Q: What does ωB97X-D3(BJ) give for gaseous In(SiCl3)Cl2⁺ (doublet, cation of: dichloro(trichlorosilyl)indium)?
A: The zero-point energy E_ZP is 0.232 eV, the lowest harmonic vibrational frequency is 11 cm⁻¹ and the maximum harmonic vibrational wavenumber is 704 cm⁻¹.